At the LAK with a full core hole on r²SCAN geometries level, an O atom (neighbours Ga at 1.80 Å (which has 5 O), Zn at 2.00 Å (5 O), In at 2.12 Å (5 O); 3.04 Å from the defect) at an O vacancy (charge +2; the missing O was bonded to 2 Ga and 1 Zn; nearest metals Ga at 1.9 Å, Zn at 2.1 Å, Ga at 2.6 Å, Ga at 3.2 Å and Zn at 3.3 Å) in amorphous In-Ga-Zn oxide (In:Ga:Zn = 1:3:2) (1 eV broadening, energy scale calibrated to ZnO's measured peak) (remark: not checked against measurements; a learned potential made the glass) shows a X-ray absorption cross-section σ at O K-edge peak 1 of 2 of 0.89 Mb and an O K-edge absorption cross section at the 2nd of 2 peaks of 0.74 Mb.
At the r²SCAN with a full core hole level, an O atom (neighbours Ga at 1.86 Å (which has 4 O), Ga at 1.87 Å (4 O), In at 2.18 Å (5 O)) in amorphous oxide with a metal composition of In:Ga:Zn = 1:4:1 (pristine, quenched model 3, 1 eV broadening, energies calibrated against the measured ZnO peak) (remark: not checked against measurements; a learned potential made the glass) shows a X-ray absorption cross-section σ at O K-edge peak 1 of 4 of 1.09 Mb, an O K-edge absorption cross section at the 2nd of 4 peaks of 1.07 Mb, an oxygen K-edge X-ray absorption cross section at peak 3 of 4 of 0.96 Mb and an O K-edge absorption cross section at the 4th of 4 peaks of 0.41 Mb.